We ran HSE06@PBE on the (100) face of magnesium cadmium sulfide MgCd2S3 in Pmn21, #31 (4.1 Å film) and found that its ionization energy is 6.91 eV. We ran GGA-PBE on N_i[0] in tantalum disilicide in P3212, #153 (27-atom cell, Si-rich) (remark: doubtful) and found that its defect formation energy is 1.89 eV. When V_W[0] (site 3 of 3) in ordered W0.75Mo0.25O3 in P4, #75 (32-atom cell) is calculated with r²SCAN, the largest spin moment on one atom is 0.292 μB. We ran HSE on GeSiN2O in Cc, #9 and found that its calculated band gap is 5.68 eV. When the (110) face of yttrium scandium nitride YScN2 in P4/mmm, #123 (7.1 Å film) is calculated with GGA-PBE, the mean distance to the nearest neighbour is 2.276 Å, the distance between the film's outermost nuclei is 4.779 Å and the shortest distance between two atoms is 2.187 Å. We ran PBE0 on Br_S in pyrite-type CdS2 (1 in 16) and found that its calculated gap between filled and empty levels is 1.819 eV and its largest spin moment on one atom is 0.456 μB. When a nanosheet of ordered HfS0.5Se1.5 in Pm, #6 (2 layers) is calculated with rev-vdW-DF2, the mean electron mass is 0.34 m_e. We ran LDA (VWN) on the lanthanum yttrium sulfide La2YS3 in Immm, #71 and found that its density of states within about 0.4 eV of the Fermi level is 0.539 states/eV per atom. We ran PBE+D3(BJ) on a sheet of Al2SeS in R3m (1 layer) and found that its cleavage energy is 0.28 J/m2. When ordered In0.5Ga0.5S0.5Te0.5 in C2, #5 is calculated with GGA-PBE, the energy of formation is -0.34 eV/atom. We ran PBE+D3(BJ) on a sheet of Zn2PBr in R3m (1 layer) (remark: doubtful) and found that its ionization energy is 4.28 eV. When Si_Ge[0] in ordered Ge0.1Si0.9 in R3m, #160 (40-atom cell, Ge-rich) is calculated with r²SCAN, the defect formation energy is -0.06 eV. When the (010) surface of Hg4S2SeTe in Cm (6.5 Å film) is calculated with LDA (remark: doubtful: it includes the strain energy of another functional's geometry), the surface energy is 0.40 J/m2. When a neutral P vacancy (next to 3 B and 1 Ga) in Ga2Al2BP5 in Cm (30-atom cell, from the pure elements) is calculated with GGA-PBE, the defect formation energy is 2.38 eV. When the (100) face of lanthanum palladium germanide LaPd2Ge2 in I4/mmm, #139 (8.7 Å film) is calculated with r²SCAN, the work function is 4.00 eV. We ran GGA-PBEsol on the (100) face of disilver sulfide in Cmcm, #63 (4.6 Å film) and found that its mean distance to the nearest neighbour is 2.355 Å, its distance between the film's outermost nuclei is 3.818 Å and its shortest distance between two atoms is 2.342 Å.